Calculated properties

Calculations on cesium calcium cadmium sulfide (Cs2CaCd2S4) in C2/m with DFT (PBEsol) yield a frequency of the lowest Γ-point optical mode (negative values denote imaginary frequencies) of 41.46 1/cm, a direction-averaged optical dielectric constant of 4.827 and a direction-averaged n(0) of 2.197.
Calculations on PbZn3Se3Te in Pmm2 with PET-OMAD-S (machine-learned potential) yield a frequency of the lowest Γ-point optical mode (negative values denote imaginary frequencies) of 12.28 1/cm.
Calculations on Na3TeF in Pm-3m with r2SCAN+D4 yield a frequency of the lowest Γ-point optical mode (negative values denote imaginary frequencies) of 114.7 1/cm, a direction-averaged optical dielectric constant of 3.711, a direction-averaged n(0) of 1.926 and a birefringence Δn (ne − no) of 0.000.
With DFT (PBEsol), we obtain for BAl3Sb4 in R3m (at 0.5 GPa) a frequency of the lowest Γ-point optical mode (negative values denote imaginary frequencies) of 38.37 1/cm.
Calculations on strontium magnesium palladium silicide (SrMgPdSi2) in I-4m2 with PET-OMat-S (machine-learned potential) yield a frequency of the lowest Γ-point optical mode (negative values denote imaginary frequencies) of 105.8 1/cm.
With optB88-vdW, we obtain for barium lead fluoride (Ba2PbF6) in Immm (+1.6% isotropic strain within the (010) plane) a frequency of the lowest Γ-point optical mode (negative values denote imaginary frequencies) of 51.97 1/cm.
With MACE-MPA-0 (machine-learned potential), we obtain for magnesium zinc oxide (Mg3Zn2O5) in C2/m (+1.5% isotropic strain within the (010) plane) a frequency of the lowest Γ-point optical mode (negative values denote imaginary frequencies) of 122.5 1/cm.
With r2SCAN+D3(BJ), we obtain for SrAl2S4 in I422 a frequency of the lowest Γ-point optical mode (negative values denote imaginary frequencies) of 63.86 1/cm, a direction-averaged optical dielectric constant of 4.302, a direction-averaged n(0) of 2.074 and a birefringence Δn (ne − no) of 0.104.
With PET-OMat-S (machine-learned potential), we obtain for the Mo-Pt compound MoPt3 in Pm-3m a frequency of the lowest Γ-point optical mode (negative values denote imaginary frequencies) of 96.66 1/cm.
With DFT (PBEsol), we obtain for Cd2SnSe2S2 in Fmm2 a frequency of the lowest Γ-point optical mode (negative values denote imaginary frequencies) of 54.00 1/cm.
With MACE-MPA-0 (machine-learned potential), we obtain for Nb4B2SnSe in P-6m2 (constrained to the Nb4B2SnS lattice) a frequency of the lowest Γ-point optical mode (negative values denote imaginary frequencies) of 75.95 1/cm.
Calculations on titanium tin tantalum selenide (TiSnTaSe6) in P3m1 (-2% isotropic strain within the (10-10) plane) with r2SCAN+D3(BJ) yield a frequency of the lowest Γ-point optical mode (negative values denote imaginary frequencies) of 22.41 1/cm.